crystal & symmetry & system & method & remark & calculated smallest direct gap [eV] \\
\hline
BaSrRhH$_5$ & Imm2 & -1.2% uniaxial strain along [100] & HSE06 & doubtful: the k-points may have missed a band edge, or a crossing of bands & 1.288 \\